Simulation summary

H interstitial in amorphous In-Hf-O (In:Hf = 5:1) / HSE06 (relaxed in HSE06) (remark: a learned potential made the glass; not checked against measurements; leaves out levels buried in the valence band; some of its traps are shallow in r2SCAN, and may ionise in a larger cell) / site-to-site standard deviation of the filled KS defect state, q = -1, hydroxyl plus two trapped electrons: 0.27 eV
an O vacancy in amorphous In-W-Zn oxide (In:W:Zn = 3:1:2) / DFT-r2SCAN (remark: a learned potential made the glass; probably too shallow; leaves out levels buried in the valence band; some of its traps are shallow in r2SCAN, and may ionise in a larger cell) / site-to-site spread (SD) of the occupied defect Kohn-Sham eigenvalue, charge state 0: 0.45 eV